First-principles data

r2SCAN meta-GGA run on tetragonal SrMgRh₂Ge₂ [P4mm] finished: wavelength of the dip in R(λ) = 410 nm, R_min at the reflectivity dip = 40 %
r2SCAN meta-GGA run on orthorhombic Zr₆Zn₅Ga [Immm] finished: perceptual lightness L* = 80, a* (CIELAB colour) = -2, yellowness (b*) = 4, metric chroma C*ab = 4
r2SCAN+rVV10 shifted to the HSE06 gap run on tetragonal CeYO₂Br₂ [P4mm] finished: direct absorption onset at α = 1 μm⁻¹ = 4.45 eV, computed absorption onset relative to the band gap = 0.94 eV, direct absorption onset at α = 10 μm⁻¹ = 7.26 eV, direct-transition absorption coefficient α(589 nm) = 0.00 per μm, theoretical maximum power conversion efficiency of a 0.5 μm thick solar cell from direct absorption = 0.2 %
r2SCAN meta-GGA run on Y3Mg3AgGa2 [P-62m] finished: ρλ product along the least favorable axis = 70.0 ×10⁻¹⁶ Ω m²
HSE06 hybrid DFT run on ZnInGaSe3S [P1] finished: computed energy gap = 2.4 eV
r2SCAN meta-GGA run on orthorhombic Dy₂Rh₃Si₅ [Ibam] finished: spectral reflectance R(λ) at 450 nm = 40 %, spectral reflectance R(λ) at 550 nm = 41 %, spectral reflectance R(λ) at 633 nm = 45 %, spectral reflectance R(λ) at 650 nm = 46 %
r2SCAN meta-GGA run on tetragonal CaYPd₅Ge₂ [P4/mmm] finished: Ge 4p PDOS per atom integrated over occupied states = 3.0, EF-referenced center of mass of the occupied Ge 4p partial DOS = -3.63 eV
r2SCAN+rVV10 run on monoclinic tin selenohypodiphosphate (Sn₂P₂Se₆) [P2₁/c] finished: average atomic basin volume of tin from Bader analysis = 24.2 Å³, average atomic basin volume of phosphorus from Bader analysis = 14.7 Å³, average atomic basin volume of selenium from Bader analysis = 30.1 Å³